Simulation summary

SiSn (Fmmm, #69), +0.8% (010) biaxial strain / r2SCAN / strain-induced change in total energy: 1.289 meV per atom / avg. in-plane stress (+ = tension): 0.906 GPa
MgZr3 (I4/mmm, #139), -1.5% (001) biaxial strain / r2SCAN+D3(BJ) / volume per atom: 22 Å³/atom
Ti2TaSn (Fm-3m, #225) / PBEsol / lowest optical-branch frequency at the BZ center (negative for an imaginary mode): 134.8 cm⁻¹ / e-ph coupling constant: 0.410 / electron mean free path at 300 K: 3.486 nm
Ga6P3As2Sb (P3m1, #156) / GFN1-xTB (tight binding) / G_Hill: 29.76 GPa / Hill-averaged Young's modulus: 77.08 GPa / elastic stiffness coefficient c11: 104.2 GPa / elastic stiffness coefficient c12: 48.32 GPa / elastic stiffness coefficient c13: 31.72 GPa / elastic stiffness coefficient c33: 132.8 GPa
Ti4CuGa (I422) / r2SCAN / D(E) averaged from about 0.2 eV below to about 0.2 eV above EF: 1.248 states/eV per atom / Drude plasma energy ħω_p averaged over directions: 2.621 eV / Drude ħω_p (ab-plane component): 2.239 eV / intraband plasma energy for polarisation parallel to the c axis: 3.254 eV / direction-averaged ρλ: 13.36 10⁻¹⁶ Ω m² / basal-plane resistivity scaling figure of merit (ρ0λ): 15.36 10⁻¹⁶ Ω m²
Lu2IrNi3 (R-3m, #166), same cell size and shape as Sc2IrNi3 / LDA / theoretical bandgap energy: 0.0 eV
Ba2Se3 (I4_1md, #109) / PBEsol / lowest optical-branch frequency at the BZ center (negative for an imaginary mode): 28.91 cm⁻¹
KRb3Pd2H4 (Amm2, #38), under uniaxial strain of -1.6% in the [010] direction / r2SCAN (remark: without LO-TO splitting) / highest phonon wavenumber at q = 0 (without LO–TO splitting): 1675 cm⁻¹